Simulation summary

[r2SCAN meta-GGA] Sc3Co2Ga9 in Immm: DOS at EF = 0.19 per eV per atom
[r2SCAN+rVV10] CuMg5Cl12 in C2/m: electron effective mass m* = 23.00 m_e
[r2SCAN meta-GGA] YTaCo4B4 in P4/mmm: bulk elastic modulus = 203 GPa
[r2SCAN+rVV10] BiY₈Sb₃Te₄ in R3̄m, no. 166, 121Sb Mössbauer spectrum: Sb Mössbauer isomer shift with respect to InSb = 1.72 mm/s, quadrupole coupling eQV_zz at the Sb site = -0.66 mm/s, EFG tensor eigenvalue Vzz for Sb = 1.51 ×10²¹ V/m², asymmetry parameter η of the Sb EFG tensor = 0.10
[r2SCAN meta-GGA] Pd₃NiSc₄ in P4/mmm, no. 123: Sc–Ni nearest-neighbor distance = 2.76 Å, Sc–Pd nearest-neighbor distance = 2.83 Å
[r2SCAN+U+rVV10] CsKNiI4 in P21/m: largest magnetic moment from the spin density integrated over an atomic sphere = 1.57 μB
[r2SCAN meta-GGA] Ga₂Mg₃Ca₂ in C2/m, no. 12: nearest-neighbour Ga–Ga distance = 2.69 Å, Mg–Ga nearest-neighbor distance = 2.78 Å, Ca–Ga nearest-neighbor distance = 3.14 Å
[r2SCAN meta-GGA] K2HgCl4·H2O in Pbam: Bader partial charge averaged over K sites = 0.87 e, Bader partial charge averaged over Hg sites = 0.92 e, Bader partial charge averaged over O sites = -1.24 e, Bader partial charge averaged over H sites = 0.59 e, Bader partial charge averaged over Cl sites = -0.65 e
[r2SCAN+U] IrNiO₄ in Cmmm, no. 65: R(450 nm) = 32 %, R(550 nm) = 45 %, R(633 nm) = 40 %, R(650 nm) = 40 %
[r2SCAN meta-GGA] BaSrCN₂Cl₂ in Cm, no. 8: hole mass 2° off the a-axis = 2.5 m_e, b-axis hole mass mh,b = 11 m_e
[r2SCAN+rVV10] C12H19NNiSi in P-1: formation energy = -0.07 eV/atom
[r2SCAN+rVV10] CuLuRaSe₃ in Cmcm, no. 63: Bader partial charge averaged over Ra sites = 1.49 e, Bader partial charge averaged over Lu sites = 1.91 e, Bader partial charge averaged over Cu sites = 0.31 e, Bader partial charge averaged over Se sites = -1.23 e
[r2SCAN+rVV10] C₃H₈ON₂ in Fdd2, no. 43: electron effective mass for density of states calculations = 0.93 m_e, effective density of states for electrons at room temperature = 2.3e+19 cm⁻³, energy distance from the lowest conduction band to the next = 0.65 eV, valence-band hole effective mass = 2.7 m_e, hole density-of-states effective mass = 5.1 m_e, valence band effective density of states Nv at room temperature = 2.9e+20 cm⁻³
[r2SCAN meta-GGA] Ga₅PdCa₂ in Cmcm, no. 63: ρ × λ (worst axis) = 42.7 ×10⁻¹⁶ Ω m²
[r2SCAN shifted to the HSE06 gap] Cr₃Ag₈O₁₂I₂ in P6₃/m, no. 176: calculated absorption threshold measured from the band-gap energy = 0.12 eV, direct absorption onset at α = 10 μm⁻¹ = 2.82 eV, linear absorption coefficient (direct transitions, 589 nm) = 0.00 per μm, theoretical maximum power conversion efficiency of a 0.5 μm thick solar cell from direct absorption = 10.5 %
[r2SCAN+rVV10] Ba₃Te₂Se in Immm, no. 71: EFG tensor eigenvalue Vzz for Te = 1.28 ×10²¹ V/m², asymmetry parameter η of the Te EFG tensor = 0.20, EFG tensor eigenvalue Vzz for Se = 1.92 ×10²¹ V/m², asymmetry parameter η of the Se EFG tensor = 0.86
[r2SCAN meta-GGA] Pd₂Ni₇As₂ in P1̄, no. 2: number of electrons in occupied 3d states per Ni atom = 8.9, centre of gravity of the occupied Ni 3d states with respect to the Fermi energy = -1.90 eV, number of electrons in occupied 4d states per Pd atom = 9.3, centre of gravity of the occupied Pd 4d states with respect to the Fermi energy = -3.29 eV, number of electrons in occupied 4s states per As atom = 1.6, centre of gravity of the occupied As 4s states with respect to the Fermi energy = -12.79 eV
[r2SCAN meta-GGA] Ga₂CaSr₂Ge₂ in Immm, no. 71: mean atomic volume = 26.5 Å³/atom
[r2SCAN+rVV10] Bi₃Mg₄ in I4̄3d, no. 220: number of electrons in occupied 6s states per Bi atom = 1.9, centre of gravity of the occupied Bi 6s states with respect to the Fermi energy = -10.82 eV, number of electrons in occupied 6p states per Bi atom = 4.6, centre of gravity of the occupied Bi 6p states with respect to the Fermi energy = -2.36 eV
[r2SCAN+rVV10] SnHgI₂ in R3m, no. 160: splitting of the top two valence bands = 1.65 eV
[r2SCAN+rVV10] GaSeI in Pca2₁, no. 29: mean Ga Bader volume = 14.7 Å3, mean Se Bader volume = 32.2 Å3, mean I Bader volume = 48.8 Å3
[r2SCAN meta-GGA] Pt₄Pd₃Fe in I4/mmm, no. 139: R(450 nm) = 68 %, R(550 nm) = 70 %, R(633 nm) = 73 %, R(650 nm) = 73 %
[r2SCAN meta-GGA] Zr6GaSn in Pm-3: mean atomic volume = 21.6 Å³/atom
[r2SCAN meta-GGA] AgZrMgSc in P4mm, no. 99: CIELAB lightness L* = 82, CIELAB a* (+ red, − green) = 3, b* value = -1, C* (CIELAB color) = 3
[r2SCAN meta-GGA] AgCu₂Pd in P4/mmm, no. 123: number of electrons in occupied 4d states per Pd atom = 9.5, centre of gravity of the occupied Pd 4d states with respect to the Fermi energy = -2.64 eV, number of electrons in occupied 3d states per Cu atom = 9.8, centre of gravity of the occupied Cu 3d states with respect to the Fermi energy = -2.30 eV, number of electrons in occupied 4d states per Ag atom = 9.8, centre of gravity of the occupied Ag 4d states with respect to the Fermi energy = -5.05 eV
[r2SCAN+rVV10] AgLiBr₂ in P3m1, no. 156: formation energy = -1.04 eV/atom
[HSE06 hybrid DFT] C13H20Br2O5 in P1: calculated band gap = 5.72 eV
[r2SCAN meta-GGA] SnAg₂Ca₈ in C2/m, no. 12: EFG tensor eigenvalue Vzz for Ag = 3.41 ×10²¹ V/m², asymmetry parameter η of the Ag EFG tensor = 0.07, EFG tensor eigenvalue Vzz for Sn = 9.25 ×10²¹ V/m², asymmetry parameter η of the Sn EFG tensor = 0.49
[r2SCAN meta-GGA] AuCa₃N in Pnma, no. 62: interband ε2 at 0.5 eV = 70, interband ε2 at 0.75 eV = 18, interband ε2 at 1 eV = 7.1, interband ε2 at 1.25 eV = 4.2, interband ε2 at 1.5 eV = 3.6, interband ε2 at 2 eV = 2.2
[r2SCAN meta-GGA] PtAuZn4 in C2/m: ε′(633 nm) = -17, dielectric loss factor ε″ at 633 nm wavelength = 15
[r2SCAN+rVV10] Zr₂Se₃S₃ in Pm, no. 6: elastic stiffness C11 = 90.7 GPa, elastic stiffness C12 = 22.4 GPa, elastic stiffness C13 = 13.4 GPa, elastic stiffness C22 = 138 GPa, elastic stiffness C23 = 16.0 GPa, elastic stiffness C33 = 45.3 GPa
[r2SCAN+rVV10] CeS₂I₂ in C2/m, no. 12: formation energy relative to the convex hull = 20 meV per atom, energy of cohesion = 3.97 eV/atom, mass per unit volume = 4.34 g/cm^3, spin-orbit-corrected formation energy per atom = -1.283 eV/atom